DFT results

Compound & System & Method & Remark & Result \\
\hline
(2×1)-reconstructed Si(100) surface with each dimer capped by one NH2 and one H and all NH2 on the same side of the row & band of the antisymmetric Hf-Cl stretch of Cl bonded to Hf (mixed with the motion of the slab's own bonds; one mode per cell) at the reacting site after the step N-H* + HfCl4 → N-HfCl3* + HCl, slab model with a cell area of 1.2 nm² & GGA-PBEsol & not checked against measurements; the product may have lower forms; less sure, as it couples to atoms that were held & IR intensity per cell with the field normal to the surface 1.3 km/mol \\
bare amorphous InGaZnO4 & band of the antisymmetric deformation of CH3 bonded to Al (4 modes per cell) at the reacting site before the step AlMe2* → AlMe* + Me* (earlier: AlMe3 monomer dissociates at its bond to Me), 1.2 nm² cell & rev-vdW-DF2 & not checked against measurements; one small patch, and a learned potential made the glass & IR intensity per cell with the field normal to the surface 3.9 km/mol \\
MgO(111) bearing 13.1 bridging OH per nm² & band of the rock of CH3 bonded to N (mixed with the antisymmetric N-C stretch of CH3 bonded to N; the 3rd highest in wavenumber of 3 such; 6 modes per cell) at the reacting site after the step O-H* + Hf(NMe2)4 → O-Hf(NMe2)3* + HNMe2, slab model with a cell area of 0.9 nm² & rev-vdW-DF2 & not checked against measurements; the product may have lower forms & IR intensity per cell with the field normal to the surface 0.3 km/mol \\
aminated monoclinic HfO2(001) with 3.8 bridging NH2 and 3.8 bridging OH per square nanometre & band of the twist of NH2 bonded to two Hf (one mode per cell) at the reacting site after the step N-H* + MoO2Cl2 → N-MoO2Cl* + HCl, slab model with a cell area of 1.1 nm² & GGA-PBEsol & not checked against measurements; the product may have lower forms & IR intensity per cell with the field normal to the surface 0.6 km/mol \\
hydroxylated α-cristobalite SiO2(101) (single silanols, 4.9 OH/nm²) & band of the skeletal bend at CH bonded to two C and Zr (mixed with the bend of CH bonded to two C and Zr; skeletal bend at Zr bonded to five C, two N and O; the higher in wavenumber of 2 such; 2 modes per cell) at the reacting site after the step O-SiMe3* + ZrCp(NMe2)3 → O-Zr(C5H5)(NMe2)2* + SiMe3(NMe2) (earlier: SiMe3(NMe2) binds at O-H and loses NMe2 as HNMe2), slab model with a cell area of 1.6 nm² & r2SCAN+rVV10 & not checked against measurements; the product may have lower forms & IR intensity per cell with the field normal to the surface 0.3 km/mol \\
bare Ir(111) & band of the Ir-C stretch of CH3 bonded to Ir (one mode per cell) at the reacting site before the step Me* → CH2* + H* (earlier: Me is adsorbed alone), 1.0 nm² cell & GGA-PBEsol & not checked against measurements & IR intensity per cell with the field normal to the surface 0.0 km/mol \\
β-Si3N4(0001) with 6.0 NH2 and 6.0 NH per nm² & band of the scissor of NH2 bonded to Hf (one mode per cell) at the reacting site before the step N-Hf(NH2)(NEtMe)2* + NH3 → N-Hf(NH2)2(NEtMe)* + HNEtMe (earlier: Hf(NEtMe)4 binds at N-H and loses NEtMe as HNEtMe, then NH3 replaces the grafted group's NEtMe with NH2, releasing HNEtMe), 1.5 nm² cell & GGA-PBEsol & not checked against measurements; rough, from few k-points & per-cell infrared absorption intensity summed over x and y in the surface plane 25 km/mol \\
Ru(0001) with no preadsorbed species & band of the symmetric C-H stretch of CH3 bonded to three Ru (one mode per cell) at the reacting site before the step Me* → CH2* + H* (earlier: Me is adsorbed alone), slab model with a cell area of 1.0 nm² & r2SCAN+rVV10 & not checked against measurements & IR intensity per cell with the field normal to the surface 0.1 km/mol \\
clean p(2×2)-reconstructed Ge(100) surface with asymmetric dimers & band of the symmetric C-H stretch of CH3 bonded to N (the higher in wavenumber of 2 such; 2 modes per cell) at the reacting site after the step Hf(NEtMe)4 → Hf(NEtMe)3* + NEtMe*, slab model with a cell area of 1.3 nm² & r2SCAN+rVV10 & not checked against measurements; the product may have lower forms & IR intensity per cell with the field normal to the surface 25 km/mol \\
clean AlN(10-10) & band of the umbrella of CH3 bonded to N (mixed with the antisymmetric deformation of CH3 bonded to N; 7 modes per cell) at the reacting site after the step Hf(NMe2)4 → Hf(NMe2)3* + NMe2*, slab model with a cell area of 0.9 nm² & r2SCAN+rVV10 & not checked against measurements; the product may have lower forms & IR intensity per cell with the field normal to the surface 2.6 km/mol \\
hydroxylated α-Al2O3(0001) (15.3 bridging OH/nm²) & band of the antisymmetric Si-C stretch of CH3 bonded to Si (mixed with the Al-O stretch of OH bonded to two Al; rock of CH3 bonded to Si; 2 modes per cell) at the reacting site after the step O-H* + SiMe3(NMe2) → O-SiMe3* + HNMe2, slab model with a cell area of 1.4 nm² & rev-vdW-DF2 & not checked against measurements; the product may have lower forms & IR intensity per cell with the field normal to the surface 9.9 km/mol \\